1. quartz (silicon dioxide) [#154], oxygen–oxygen complex (O_{i}–O_{i}), charge 0, spin 1, about C1 symmetry, nucleus: Si with 4 O at 1.60 to 1.62 Å, 2.82 Å from the atom with the most spin: HSE06 net spin within the atom's Voronoi cell 0.000 electrons
2. (0001) face of ruthenium with 25% of its hcp hollows filled by oxygen in a 2×2 superstructure, C atom (bonded to H, 2 C and Zr; one of 5 alike) of intact adsorbed ZrCp(NMe2)3, coverage 0.99 × 10¹⁴ cm⁻²: r²SCAN ΔSCF on r²SCAN+rVV10 geometries (remark: its lab check passed, but had no case like this) binding energy Eb of the carbon 1s level with respect to the Fermi energy after calibration to one experimental line 284.61 eV
3. H interstitial impurity inside a free-standing trigonal-prismatic (2H) WS2 monolayer: HSE06 (remark: the same atoms are lower as another defect; not checked against measurements) E_f(q = 0), H2 gas reference 2.06 eV
4. one Sn adatom on unsupported monolayer graphene bearing a divacancy in the 555-777 configuration: r²SCAN+rVV10 (remark: this method missed its lab check) −ΔE_ads at the most stable site, relative to the free atom 2.40 eV, saddle-point energy for passing through, measured from the free-atom limit 4.95 eV, relative energy of the deepest site (zero: Sn atom in its bulk) 0.99 eV, ΔETS for passing through the sheet (ref. bulk Sn) 8.34 eV, energy change from an adatom on the pristine sheet to the most stable site -1.94 eV, relative energy of the pass-through transition state (zero: adatom on pristine sheet) 5.41 eV
5. Co2(CO)8 on clean CoSi2(111) with a Si-Co-Si trilayer termination, coverage 0.91 per nm², reacted: split into 2 × CoC4O4 (on Co and Si), 1 Co-Co bond opened: r²SCAN+rVV10 (remark: not checked against measurements; other products may be lower) reactive adsorption energy relative to the gas-phase molecule (negative = exothermic) -3.24 eV
6. the aqueous cleavage of the Si-Ge bond of SiF3-GeH3 (a cluster model of SiGe) by HF2⁻, 3 further explicit waters, etchant at 1 mol/L, associative path: ωB97M-V/SMD//B3LYP-D4 (remark: this method missed its lab check; ωB97M-V's barriers for Ge and SiGe are far above those from measured etch rates) gas-phase ΔEel part of the activation Gibbs energy at 25 °C 128.5 kJ/mol, continuum solvation contribution to ΔG‡ at 25 °C -94.1 kJ/mol, zero-point component ΔE_ZPE of the Gibbs activation energy at 25 °C -2.1 kJ/mol, thermal enthalpy term ΔH‡_therm of the Gibbs energy of activation at 25 °C -2.6 kJ/mol, entropy term (-TΔS) of the free energy barrier at 25 °C 7.7 kJ/mol
7. amorphous InGaZnO4, O atom (neighbours Zn at 1.85 Å (which has 3 O), Ga at 1.92 Å (4 O), Zn at 2.14 Å (4 O), In at 2.41 Å (6 O); 1.92 Å from the defect) at an O vacancy (charge +2; the missing O was bonded to 1 Ga and 2 Zn; nearest metals Zn at 2.0 Å, Zn at 2.0 Å, Ga at 2.6 Å, Ga at 2.9 Å and In at 3.7 Å): r²SCAN (remark: not checked against measurements; a learned potential made the glass; includes a lasting rearrangement of the glass; without the cell's charged background, about 0.2 eV higher per unit of positive charge; with the core hole its sign may differ) initial-state contribution to the O 1s binding energy shift from the average over O atoms in the defect-free film 0.35 eV, O 1s binding energy shift in the initial-state approximation, relative to the same atom without the defect 0.92 eV
8. unsupported 8-cation-layer ZrO2 (111) slab cleaved from the monoclinic P21/c phase, zero adsorbate coverage: r²SCAN+rVV10 (remark: not checked against measurements) mean Bader charge of the cations in cation layer 1, counted inward from the surface and averaged over the two faces 2.63 e, mean Bader charge of the cations in cation layer 2, counted inward from the surface and averaged over the two faces 2.67 e, mean Bader charge of the cations in cation layer 3, counted inward from the surface and averaged over the two faces 2.67 e, mean Bader charge of the cations in cation layer 4, counted inward from the surface and averaged over the two faces 2.67 e
9. OsO2 [Pa-3], r2SCAN structure: HSE06 ρ₀λ figure of merit in the constant-mean-free-path approximation 16.5 ×10⁻¹⁶ Ω m²
10. cubic CoAl (cobalt aluminide) [#221], isolated [111] nanowire with a diameter of 0.84 nm, made, wire stoichiometry Al12Co12, 24 atoms in the 1D unit cell, temperature 300 K, axial current flow: r²SCAN on rescaled PBEsol geometries (remark: not checked against measurements) G_ball (ΔEF = -0.2 eV) 4.40 G₀, G_ball (ΔEF = -0.1 eV) 3.64 G₀, G_ball (ΔEF = +0.1 eV) 3.35 G₀, G_ball (ΔEF = +0.2 eV) 2.55 G₀
11. Mg/Ta co-substituted wurtzite AlN with cation-site fractions of 16.7% Mg and 8.33% Ta, (0001) monodomain film, in-plane biaxial strain -2%, a single quasi-random Al36Mg8Ta4N48 configuration: LDA (remark: not checked against measurements) piezoelectric coefficient e33 1.49 C/m2, piezoelectric coefficient e31 -0.73 C/m2, piezoelectric coefficient e15 -0.46 C/m2, e31,f -1.28 C/m2
12. gas-phase dissociative electron attachment e⁻ + InCl(NEtMe) → InCl + NEtMe⁻: PBE0-D3(BJ)//ωB97X-D3(BJ) (remark: not checked against measurements) thermochemical onset at 0 K 0.03 eV
13. gas-phase ion-pair formation e⁻ + AlH(OtBu) → Al(OtBu)⁺ + H⁻ + e⁻: B2GP-PLYP-D3(BJ)//ωB97X-D3(BJ) (remark: not checked against measurements) thermochemical onset at 0 K 9.28 eV
14. Al(CH3CH(CH2)CH3)(CH2CHCH2) adsorbed on Al/Ni-terminated NiAl(110): rev-vdW-DF2 (remark: this method missed its lab check) E_form (ref. Al(s), CH4(g), H2(g)) 4.32 eV
15. NH2 on CsCl-type RuSi(110) with mixed Ru/Si termination, A = 0.97 nm²: r²SCAN+rVV10//rev-vdW-DF2 (remark: not checked against measurements; at best metastable in rev-vdW-DF2; lies above a mixture of thinner and denser layers in rev-vdW-DF2) mean reaction energy per adsorbate for forming the adlayer from NH3(g) and H2(g), at 13.4 nm⁻² 0.16 eV
16. bare W(110), ordered monolayer of the thiol C6H5F9S (R-SH → RS* + ½ H2, R = 1H,1H,2H,2H-perfluorohexyl), 3.54 molecules per nm², 1 per cell: rev-vdW-DF2 (remark: this kind of calculation missed its lab check) molecular layer thickness, taken as the vertical distance from the uncoated surface's top atom to the layer's top atom, H not counted 9.7 Å
17. amorphous In-Ga-O with In:Ga = 1:2, O atom (bonded to 2 In and 1 Ga; 3.25 Å from the defect) at an O vacancy (charge +2; the missing O was bonded to 4 In; nearest metals In at 2.0 Å, In at 2.2 Å, In at 2.5 Å, Ga at 3.2 Å and In at 3.5 Å): r²SCAN (remark: not checked against measurements; a learned potential made the glass; includes a lasting rearrangement of the glass; without the cell's charged background, about 0.2 eV higher per unit of positive charge; with the core hole its sign may differ) initial-state contribution to the O 1s binding energy shift from the average over O atoms in the defect-free film 0.25 eV, O 1s binding energy shift in the initial-state approximation, relative to the same atom without the defect 0.02 eV
18. reaction H2* → 2 H* on Si-terminated tetragonal MoSi2(112) precovered with 14.5 O per nm², A = 1.24 nm²: r²SCAN+rVV10//rev-vdW-DF2 (remark: the same calculation in rev-vdW-DF2 missed its lab check on clean surfaces' barriers; the surface itself rearranges; the layer has a lower arrangement that the search missed; may include a further rebuilding of the surface) ETS − EIS, with the adsorbed reactant as initial state 1.18 eV, reverse barrier height, Eb,rev, from products at infinite separation on the surface 2.23 eV
19. Ta-for-Ga substitution at the (21-30) 180° domain wall of wurtzite-structure GaN, IDB*, kink density 1 per 2.5 cells, wall displacement via kink migration, charge +2, wall coverage one defect per 87 Å²: HSE06 on r²SCAN+rVV10 geometries (remark: not checked against measurements; uncorrected for its images' field, which can attract the wall) E_bind (defect–wall, positive when attractive) 0.197 eV, absolute energy difference between the two domains 0.000 eV
20. aqueous [Au(C2H4O2)(OH)(H2O)2]²⁺ ion, square planar, singlet, ligand bound by 1 carboxyl O, protonated at carboxyl O; ligand, in any protonation state: acetate: ωB97M-V/SMD//B3LYP-D4 with no outer waters IAO net charge q(Au) 1.55 e, intrinsic atomic orbital charge on the acetate ligand 0.25 e, mean net charge per inner-sphere water molecule in the intrinsic atomic orbital basis 0.27 e, net IAO charge on coordinated hydroxide -0.34 e, most positive H atomic charge (IAO) 0.475 e
21. CH3CH2CH2CH* → CH3CH2CH2C* + H* on Co/Si-terminated CoSi(100): harmonic transition-state theory on RPBE//rev-vdW-DF2 decadic logarithm of the forward rate coefficient in s⁻¹ at 200 °C 4.7, decadic logarithm of the forward rate coefficient in s⁻¹ at 300 °C 6.2, decadic logarithm of the forward rate coefficient in s⁻¹ at 400 °C 7.3, log10 of the site-normalized backward rate constant in s⁻¹ at unit coverages, 300 °C 10.4
22. As in place of one Si atom 5.4 Å below the Si-terminated C49-TiSi2(021) surface, axes a < c < b: RPBE on rescaled rev-vdW-DF2 geometries (remark: the same calculation in rev-vdW-DF2 missed its lab check on pure metals; the real surface would probably be partly covered by its own adatoms) formation energy of substitutional As at the Si site relative to AsH3(g) − 3/2 H2(g) and Si(s) -0.02 eV
23. B/Y co-substituted wurtzite AlN with cation-site fractions of 12.5% B and 12.5% Y, σ = 0, single SQS configuration, Al36B6Y6N48: r²SCAN (remark: not checked against measurements) cell parameter a 3.168 Å, c-axis lattice parameter 4.999 Å
24. SiHF3(ads) → SiHF2(ads) + F(ads) on the Rh(111) surface: harmonic transition-state theory on RPBE//rev-vdW-DF2 (remark: it probably has a faster way to split; DFT didn't follow the whole path) log10 of the site-normalized backward rate constant in s⁻¹ at unit coverages, 300 °C 10.8, log10 of the reactive sticking coefficient at 300 °C -15.2